DFT results

SCAN run on (110)-oriented cubic boron arsenide surface [F-43m], 21.9 Å slab finished: ionization energy = 5.26 eV
DFT-r2SCAN run on (11-20)-oriented trigonal ordered In0.25Al0.75N surface [P3m1], 4.8 Å slab finished: surface energy per unit area = 2.03 J/m²
DFT-r2SCAN run on (001)-oriented monoclinic lithium carbonate surface, 8.7 Å slab finished: ionization energy = 6.39 eV
rev-vdW-DF2 run on orthorhombic germanium selenide, freestanding sheet, 3-layer finished: average nearest-neighbour interatomic distance = 2.565 Å, thickness t measured between outermost atomic centres = 13.68 Å, average spacing between adjacent layers = 5.550 Å